adsorbate-free Co(0001), surface Co atom (bonded to 9 Co, and to Cl of the adsorbate; level with the adsorbate-free surface's top heavy atom; one of 6 alike) beside reacted SOCl2 (split into S (on Co), O (on Co) and 2 × Cl (on Co)), adsorbate coverage of 1.19 per nm²
functional: RPBE ΔSCF on r²SCAN+rVV10 geometries
remark: its calibration, in a metal, may not carry over; other products may be lower; about the mean of a spin-split line
Co 2p3/2 core-level binding energy relative to EF (calibrated against one experimental peak): 778.11 eV